[TASK] BeCd3Te4 [I-42m], Au on the Cd site (site 1 of 2), 1 in 15 (remark: doubtful: the moment doesn't fit the electron count, so bands are partly filled on this k-mesh): net spin moment of the cell = 0.743 μB, largest spin moment on one atom = 0.146 μB